| crystal | case | theory | remark | calculated average energy above E_v of the dopant-induced gap band in the minority-spin channel [eV] | calculated E_min − E_V for the minority-spin impurity band in the band gap [eV] | calculated upper limit of the minority-spin band of impurity gap states above the valence-band maximum (VBM) [eV] | minority-spin in-gap impurity band filling [%] | C-projected weight of the in-gap impurity band (minority spin) [%] | combined contribution of the sites adjacent to the C dopant to the spin-minority defect band in the gap [%] |
|---|---|---|---|---|---|---|---|---|---|
| AlP (F-43m) with C on 6.25% of the Al sites (1.5×10²¹ cm⁻³) | periodic array of neutral dopants, at the undoped r2SCAN lattice, no spin-orbit coupling | DFT-r2SCAN | not checked against measurements | 1.80 | 1.55 | 1.90 | 10 | 22 | 38 |